Calculated properties

| Formula | Case | Method | Remark | Result |
|---|---|---|---|---|
| SiH2(NMe2)2 adsorbed on hydroxylated monoclinic HfO2(-111), with 2.3 terminal OH and 2.3 bridging OH per nm² | molecularly adsorbed at 0.76 per nm² | HSE06-D3//r²SCAN+rVV10 | not checked against measurements; a bond of the surface opens | adsorption energy (negative if bound) -1.73 eV |
| BH2N(C(CH3)(NCH3))(CH3) on Ru(0001) | - | r²SCAN+rVV10//rev-vdW-DF2 | the same calculation in rev-vdW-DF2 missed its lab check | adsorption energy (negative if bound) -4.02 eV; formation energy (against BH3(g), NH3(g), CH4(g) and H2(g)) -0.24 eV |